Simulation summary

With r²SCAN, we obtain for Be on In's site next to N on P's site in zinc-blende InP (F-43m) (charge +2, Cs symmetry, local vibrational mode: the 4th highest of 9 found about its light atoms) a fractional contribution of the defect's beryllium atom to the kinetic energy of the mode of 0.64, a kinetic energy fraction of the mode localized on the larger contributor of the 2 P neighbors at 2.16 Å from the defect Be of 0.14, a lesser of the fractional contributions to the mode kinetic energy from the 2 P neighbours 2.16 Å away from the Be of the defect of 0.14, a fractional contribution of the defect's nitrogen atom to the kinetic energy of the mode of 0.02 and a tilt of the defect Be atom's oscillation direction away from ⟨111⟩ of 17 degrees.

With r²SCAN, we obtain for Mn on Ga's site next to interstitial Be in wurtzite GaN (P63mc) (charge +1, Cs symmetry, local vibrational mode: the 4th highest of 7, mostly of atoms other than the defect's Be, in a phonon gap) a proportion of the vibrational mode's kinetic energy carried by an N neighbour 1.66 Å away from the Be of the defect (greater share of 2 such neighbours) of 0.30, a fractional contribution to the mode's kinetic energy from the smaller contributor of 2 nitrogen atoms 1.66 Å from the defect's beryllium of 0.30, a fractional contribution to the kinetic energy of the mode from one nitrogen atom located 1.73 Å from the defect beryllium of 0.24 and a fractional contribution of the defect's beryllium atom to the kinetic energy of the mode of 0.04.

With r²SCAN, we obtain for the Ta_{Hf}-Si_{Hf} complex in monoclinic hafnium(IV) oxide (charge 0, C1 symmetry, local vibrational mode: the 2nd highest of 2, mainly a stretch of O-Si) (remark: may lie within the host's longitudinal optical band) a fractional contribution to the kinetic energy of the mode from one oxygen atom located 1.67 Å from the defect silicon of 0.62 and a fractional contribution of the defect's silicon atom to the kinetic energy of the mode of 0.20.